{"formula": "BaSrW2O8", "sg": "I-4m2", "case": "neutral missing O atom (site 2 of 2), 36 atoms per supercell", "xc": "HSE06", "average nearest-neighbor outward relaxation at the defect site [Å]": 0.242, "max. displacement of host atoms [Å]": 0.344}